DFT-HSE06 run on (010)-oriented orthorhombic RuRhPtAl3 surface (Amm2), 8.3 Å thick film finished: DOS within ~0.2 eV of EF = 0.264 states/eV per atom
DFT-PBEsol run on (100)-oriented tetragonal Ir3Pt surface (I4/mmm), 3.8 Å thick film finished: DOS within ~0.2 eV of EF = 1.846 states/eV per atom
DFT-PBEsol run on (10-10)-oriented trigonal Sr2Ag6Sn surface (P-3m1), 10.3 Å thick film finished: DOS within ~0.2 eV of EF = 0.444 states/eV per atom
DFT-r2SCAN run on tetragonal Mn4RhCo3 (I4/mmm) finished: DOS within ~0.2 eV of EF = 0.721 states/eV per atom, degree of spin polarisation around EF = 70.36 %, maximum spin magnetic moment on a single atom = 3.246 Bohr magnetons
DFT-PBEsol run on TaNiAl2, thin (110)-oriented layer, approximately 8 Å thick, indexed in the ordered unit cell, with Ga on the outermost Al sites finished: DOS within ~0.2 eV of EF = 0.544 states/eV per atom
r2SCAN+D3(BJ) run on (010)-oriented monoclinic Y2RhSi2 surface (C2/m), 6.3 Å thick film finished: DOS within ~0.2 eV of EF = 0.749 states/eV per atom
DFT-r2SCAN run on Rh (Fm-3m) finished: DOS within ~0.2 eV of EF = 1.258 states/eV per atom, ⟨vF⟩ = 6.345 10⁵ m/s
DFT-r2SCAN run on tetragonal PrTiGe (P4/nmm) (remark: doubtful: the cell isn't fully relaxed) finished: DOS within ~0.2 eV of EF = 1.329 states/eV per atom, degree of spin polarisation around EF = 41.87 %, maximum spin magnetic moment on a single atom = 2.279 Bohr magnetons